{"compound": "elementary step MoF6* → MoF5* + F* on F-covered Mo(110) with 10.7 preadsorbed F atoms per nm²", "system": "1.12 nm² cell", "method": "RPBE//rev-vdW-DF2", "remark": "the layer rearranges into a higher form than its reference, and a lower one may exist; an adsorbed state may be short-lived; it may split as it lands; the layer has a lower arrangement that the search missed; DFT didn't follow the whole path", "activation energy of the reverse reaction from the separately adsorbed products [eV]": 0.93}
{"compound": "Si2H6* → 2 SiH3* on mixed Co/Si-terminated CoSi(100) with 3.4 CO/nm² preadsorbed", "system": "1.17 nm² cell", "method": "r2SCAN+rVV10//rev-vdW-DF2", "remark": "the same calculation in rev-vdW-DF2 missed its lab check on clean surfaces' barriers; the slab's lower magnetic state isn't used", "activation energy of the reverse reaction from the separately adsorbed products [eV]": 1.14, "apparent activation energy relative to the gas-phase reactant [eV]": -2.09}